Calculated properties

formula, symmetry, system, functional, average distance from each atom to its closest neighbor [Å], film thickness measured between the outermost atomic centers [Å], shortest interatomic distance [Å]
V₂NiCu, P4/mmm, "(110) face, 8.8 Å thick film", DFT (r2SCAN), 2.458, 7.013, 2.421
LaRhPdP₂, P4/nmm, "(100) face, 4.2 Å thick film", DFT (r2SCAN), 2.486, 2.477, 2.335